Computed values

Within r2SCAN with HSE06 band edges + a polaron self-interaction correction, H substituting for O in ordered Hf$_{0.5}$Zr$_{0.5}$O$_2$ (space group No. 2) (ordered alloy, host site 2i (neighbors: 1 × Hf, 2 × Zr, 1 × O, ⟨d⟩ = 2.20 Å)) (remark: the carriers may be the host's own; a charge may not be stable; this method missed its lab check on levels) is found to have a zero-phonon transition energy for hole capture by the q = 0 defect of 4.78 eV, a reorganization energy for hole capture by the q = 0 defect of 0.74 eV, a mean phonon energy ħω for hole capture at q = 0 of 74 meV, a lower limit of the Huang-Rhys parameter for hole capture at q = 0 of 9.9, a ΔE$_b$ (classical, nonradiative hole capture, q = 0) of 5.57 eV and a PL band width W(300 K) for hole capture by the 0 state of 0.58 eV.
W substituting for Al in aluminum arsenide was studied in hybrid DFT (HSE06), where its zero-phonon transition energy for hole capture by the q = 0 defect equals 1.34 eV, its reorganization energy for hole capture by the q = 0 defect equals 0.21 eV, its mean phonon energy ħω for hole capture at q = 0 equals 35 meV, its lower limit of the Huang-Rhys parameter for hole capture at q = 0 equals 6.1, its ΔE$_b$ (classical, nonradiative hole capture, q = 0) equals 1.49 eV and its photoluminescence peak energy for radiative recombination of a valence-band hole with the defect in charge state 0 equals 1.13 eV.
Cr substituting for In in indium phosphide was studied in hybrid DFT (HSE06) (remark: this method missed its lab check on levels), where its zero-phonon transition energy for hole capture by the q = -1 defect equals 0.79 eV, its reorganization energy for hole capture by the q = -1 defect equals 0.17 eV, its mean phonon energy ħω for hole capture at q = -1 equals 25 meV, its lower limit of the Huang-Rhys parameter for hole capture at q = -1 equals 6.5, its ΔE$_b$ (classical, nonradiative hole capture, q = -1) equals 0.59 eV and its photoluminescence peak energy for radiative recombination of a valence-band hole with the defect in charge state -1 equals 0.63 eV.
Cr on Al's site in InAl7N8 (space group Cm) (an ordered alloy, on the 4b site with 4 N neighbours at a mean 1.89 Å) was studied in r2SCAN with HSE06 band edges (remark: this method missed its lab check on levels), where its zero-phonon transition energy for hole capture by the q = 0 defect equals 2.66 eV, its reorganization energy for hole capture by the q = 0 defect equals 0.73 eV, its mean phonon energy ħω for hole capture at q = 0 equals 80 meV, its lower limit of the Huang-Rhys parameter for hole capture at q = 0 equals 9.1, its ΔE$_b$ (classical, nonradiative hole capture, q = 0) equals 1.29 eV and its PL band width W(300 K) for hole capture by the 0 state equals 0.59 eV.
Cl substituting for O in bixbyite scandium oxide was studied in DD-RSH-CAM (remark: this method missed its lab check on levels), where its zero-phonon transition energy for hole capture by the q = 0 defect equals 6.03 eV, its reorganization energy for hole capture by the q = 0 defect equals 1.24 eV, its mean phonon energy ħω for hole capture at q = 0 equals 64 meV, its lower limit of the Huang-Rhys parameter for hole capture at q = 0 equals 19.4, its ΔE$_b$ (classical, nonradiative hole capture, q = 0) equals 4.65 eV and its photoluminescence peak energy for radiative recombination of a valence-band hole with the defect in charge state 0 equals 4.79 eV.
I at a substitutional site in germanium was studied in DD-RSH-CAM (remark: an unsure finite-size correction; this method missed its lab check on levels), where its zero-phonon transition energy for hole capture by the q = 0 defect equals 0.50 eV.
Within hybrid DFT (HSE06), interstitial W in zinc-blende GaAs (space group F-43m) (remark: a lower state may be missing; this method missed its lab check on levels) is found to have a zero-phonon energy for electron capture at a centre of charge +2 of 0.90 eV, a relaxation energy E$_{rel}$ (electron capture, initial charge +2) of 0.14 eV, a mean energy of the phonons coupled to electron capture by a center of charge +2 of 22 meV, a HR factor S, lower limit (e⁻ capture, charge state +2) of 6.6, a classical activation energy for non-radiative electron capture by a centre of charge +2 of 0.98 eV and an E$_{em}$ (radiative e⁻ capture, initial charge +2) of 0.75 eV.
Ru substituting for C in beta-silicon carbide was studied in hybrid DFT (HSE06), where its zero-phonon energy for electron capture at a centre of charge +1 equals 1.35 eV, its relaxation energy E$_{rel}$ (electron capture, initial charge +1) equals 0.88 eV, its mean energy of the phonons coupled to electron capture by a center of charge +1 equals 45 meV and its classical activation energy for non-radiative electron capture by a centre of charge +1 equals 0.06 eV.
An interstitial Al atom in GeAsSe (space group No. 52) was studied in r2SCAN+rVV10 with HSE06 band edges (remark: a lower state may be missing; an unsure finite-size correction), where its zero-phonon transition energy for hole capture by the q = +2 defect equals 1.37 eV, its reorganization energy for hole capture by the q = +2 defect equals 0.20 eV, its mean phonon energy ħω for hole capture at q = +2 equals 20 meV, its lower limit of the Huang-Rhys parameter for hole capture at q = +2 equals 9.8, its ΔE$_b$ (classical, nonradiative hole capture, q = +2) equals 1.70 eV and its PL band width W(300 K) for hole capture by the +2 state equals 0.25 eV.
Au on Si's site in Si2ON2 (space group Cmc21) was studied in DD-RSH-CAM, where its zero-phonon transition energy for hole capture by the q = -2 defect equals 4.09 eV, its reorganization energy for hole capture by the q = -2 defect equals 0.74 eV, its mean phonon energy ħω for hole capture at q = -2 equals 97 meV, its lower limit of the Huang-Rhys parameter for hole capture at q = -2 equals 7.6, its ΔE$_b$ (classical, nonradiative hole capture, q = -2) equals 3.81 eV and its photoluminescence peak energy for radiative recombination of a valence-band hole with the defect in charge state -2 equals 3.35 eV.
In on Li's site in ferroelectric LiTaO3 (space group R3c) was studied in r2SCAN with HSE06 band edges + a polaron self-interaction correction (remark: a charge may not be stable), where its zero-phonon transition energy for hole capture by the q = +1 defect equals 4.98 eV, its reorganization energy for hole capture by the q = +1 defect equals 0.65 eV, its mean phonon energy ħω for hole capture at q = +1 equals 89 meV, its lower limit of the Huang-Rhys parameter for hole capture at q = +1 equals 7.4, its ΔE$_b$ (classical, nonradiative hole capture, q = +1) equals 7.20 eV and its PL band width W(300 K) for hole capture by the +1 state equals 0.58 eV.
Interstitial Mo in α-Ga2O3 (space group R-3c) was studied in hybrid DFT (HSE06) (remark: a lower state may be missing; the guest may have taken a host atom's site; this method missed its lab check on levels), where its zero-phonon transition energy for hole capture by the q = +3 defect equals 2.64 eV, its reorganization energy for hole capture by the q = +3 defect equals 1.02 eV, its mean phonon energy ħω for hole capture at q = +3 equals 73 meV, its lower limit of the Huang-Rhys parameter for hole capture at q = +3 equals 14.0, its ΔE$_b$ (classical, nonradiative hole capture, q = +3) equals 0.64 eV and its photoluminescence peak energy for radiative recombination of a valence-band hole with the defect in charge state +3 equals 1.62 eV.
Cr on W's site in 2H-WSe2 (space group P63/mmc) was studied in r2SCAN+rVV10 with HSE06 band edges (remark: a lower state may be missing; this method missed its lab check on levels), where its zero-phonon transition energy for hole capture by the q = -1 defect equals 1.03 eV, its reorganization energy for hole capture by the q = -1 defect equals 0.14 eV, its mean phonon energy ħω for hole capture at q = -1 equals 22 meV, its lower limit of the Huang-Rhys parameter for hole capture at q = -1 equals 6.3, its ΔE$_b$ (classical, nonradiative hole capture, q = -1) equals 1.42 eV and its PL band width W(300 K) for hole capture by the -1 state equals 0.21 eV.
Se on Si's site in beta-MoSi2 (space group P6222) was studied in DD-RSH-CAM (remark: an unsure finite-size correction; a charge may not be stable; this method missed its lab check on levels), where its zero-phonon energy for electron capture at a centre of charge +1 equals 0.19 eV and its relaxation energy E$_{rel}$ (electron capture, initial charge +1) equals 0.09 eV.
C substituting for N in α-silicon nitride (Wyckoff 2a site, 3-fold coordinated by Si, mean neighbour distance 1.73 Å) was studied in r2SCAN with HSE06 band edges (remark: this method missed its lab check on levels), where its zero-phonon energy for electron capture at a centre of charge 0 equals 3.40 eV, its relaxation energy E$_{rel}$ (electron capture, initial charge 0) equals 0.82 eV, its mean energy of the phonons coupled to electron capture by a center of charge 0 equals 92 meV, its HR factor S, lower limit (e⁻ capture, charge state 0) equals 8.9, its classical activation energy for non-radiative electron capture by a centre of charge 0 equals 2.02 eV and its photoluminescence linewidth at 300 K for recombination of a conduction-band electron with the defect in charge state 0 equals 0.66 eV.
Within hybrid DFT (HSE06), interstitial Ru in trigonal Te (space group P3121) (remark: an unsure finite-size correction; a lower state may be missing; a charge may not be stable; this method missed its lab check on levels) is found to have a zero-phonon energy for electron capture at a centre of charge +1 of 0.37 eV, a relaxation energy E$_{rel}$ (electron capture, initial charge +1) of 0.07 eV, an E$_{em}$ (radiative e⁻ capture, initial charge +1) of 0.30 eV and a photoluminescence linewidth at 300 K for recombination of a conduction-band electron with the defect in charge state +1 of 0.14 eV.
Interstitial Mo in B-Nb2O5 (space group C2/c) was studied in hybrid DFT (HSE06) (remark: a lower state may be missing; the guest may have taken a host atom's site; an unsure finite-size correction; this method missed its lab check on levels), where its zero-phonon energy for electron capture at a centre of charge +6 equals 2.38 eV, its relaxation energy E$_{rel}$ (electron capture, initial charge +6) equals 1.16 eV, its E$_{em}$ (radiative e⁻ capture, initial charge +6) equals 1.22 eV and its photoluminescence linewidth at 300 K for recombination of a conduction-band electron with the defect in charge state +6 equals 0.72 eV.
An interstitial Al atom in α-quartz germanium dioxide was studied in r2SCAN with HSE06 band edges (remark: a lower state may be missing), where its zero-phonon energy for electron capture at a centre of charge +2 equals 2.86 eV, its relaxation energy E$_{rel}$ (electron capture, initial charge +2) equals 1.13 eV, its mean energy of the phonons coupled to electron capture by a center of charge +2 equals 46 meV, its HR factor S, lower limit (e⁻ capture, charge state +2) equals 24.4, its classical activation energy for non-radiative electron capture by a centre of charge +2 equals 0.66 eV and its photoluminescence linewidth at 300 K for recombination of a conduction-band electron with the defect in charge state +2 equals 0.64 eV.
Within DD-RSH-CAM, Ir substituting for B in h-boron nitride (space group No. 194) is found to have a zero-phonon energy for electron capture at a centre of charge +1 of 4.51 eV, a relaxation energy E$_{rel}$ (electron capture, initial charge +1) of 0.66 eV, a mean energy of the phonons coupled to electron capture by a center of charge +1 of 99 meV, a classical activation energy for non-radiative electron capture by a centre of charge +1 of 5.61 eV, an E$_{em}$ (radiative e⁻ capture, initial charge +1) of 3.85 eV and a photoluminescence linewidth at 300 K for recombination of a conduction-band electron with the defect in charge state +1 of 0.62 eV.
Within r2SCAN with HSE06 band edges, vanadium substituting for Be in wurtzite beryllium oxide (space group No. 186) (remark: this method missed its lab check on levels) is found to have a zero-phonon transition energy for hole capture by the q = 0 defect of 5.40 eV, a reorganization energy for hole capture by the q = 0 defect of 1.20 eV, a mean phonon energy ħω for hole capture at q = 0 of 102 meV, a lower limit of the Huang-Rhys parameter for hole capture at q = 0 of 11.7, a ΔE$_b$ (classical, nonradiative hole capture, q = 0) of 3.71 eV and a PL band width W(300 K) for hole capture by the 0 state of 0.84 eV.
Cu on Ge's site in GeSi3 (space group P-4m2) (an ordered alloy) was studied in DD-RSH-CAM (remark: this method missed its lab check on levels), where its zero-phonon transition energy for hole capture by the q = -1 defect equals 0.45 eV, its reorganization energy for hole capture by the q = -1 defect equals 0.17 eV, its mean phonon energy ħω for hole capture at q = -1 equals 31 meV, its lower limit of the Huang-Rhys parameter for hole capture at q = -1 equals 5.6, its ΔE$_b$ (classical, nonradiative hole capture, q = -1) equals 0.11 eV and its photoluminescence peak energy for radiative recombination of a valence-band hole with the defect in charge state -1 equals 0.28 eV.
Within r2SCAN with HSE06 band edges, Sb substituting for Li in trigonal lithium niobate is found to have a zero-phonon transition energy for hole capture by the q = +2 defect of 2.98 eV, a reorganization energy for hole capture by the q = +2 defect of 1.13 eV, a mean phonon energy ħω for hole capture at q = +2 of 59 meV, a lower limit of the Huang-Rhys parameter for hole capture at q = +2 of 19.3, a ΔE$_b$ (classical, nonradiative hole capture, q = +2) of 0.75 eV and a PL band width W(300 K) for hole capture by the +2 state of 0.67 eV.
Within hybrid DFT (HSE06), interstitial W in zinc-blende BP (space group F-43m) (remark: a lower state may be missing; this method missed its lab check on levels) is found to have a zero-phonon energy for electron capture at a centre of charge +1 of 1.21 eV.
An interstitial Ti atom in ordered In$_{0.75}$Al$_{0.25}$As (space group No. 215) (atomically ordered alloy) was studied in DD-RSH-CAM (remark: a lower state may be missing; this method missed its lab check on levels), where its zero-phonon energy for electron capture at a centre of charge +3 equals 0.80 eV, its relaxation energy E$_{rel}$ (electron capture, initial charge +3) equals 0.15 eV, its mean energy of the phonons coupled to electron capture by a center of charge +3 equals 28 meV, its HR factor S, lower limit (e⁻ capture, charge state +3) equals 5.5, its classical activation energy for non-radiative electron capture by a centre of charge +3 equals 0.70 eV and its E$_{em}$ (radiative e⁻ capture, initial charge +3) equals 0.65 eV.